First-principles data

compound  symmetry  system  functional  remark  polycrystalline longitudinal sound velocity [km/s]  aggregate shear-wave velocity V_S [km/s]  Debye temperature from elastic constants [K]  measured
cubic aluminum antimonide  -  in the GaSb lattice  PET-MAD-S 1.6+D3(BJ) (machine-learned potential)  -  4.596  2.448  266.9  unstrained AlSb (F-43m): longitudinal speed of sound = 4.91 km/s, transverse speed of sound = 2.84 km/s; unstrained AlSb (zincblende, F-43m): Debye temperature = 292 K (300 K)
CdCo3O4  #221  -  PET-OMat-S (machine-learned potential)  not the ground state  5.870  2.958  443.3  -